Calculated properties

perovskite BaTiO3 with 4 Sr for Ba and 4 Hf for Ti in 8 formula units, one quasi-random cell, stress-free, space group P1
functional: r2SCAN+rVV10
remark: not checked against measurements
mean bond length of Ba: 2.859 Å
shortest bond of Ba: 2.670 Å
effective coordination number of Ba: 11.4
largest displacement of Ba from its ideal site: 0.06 Å
mean bond length of Sr: 2.789 Å
shortest bond of Sr: 2.615 Å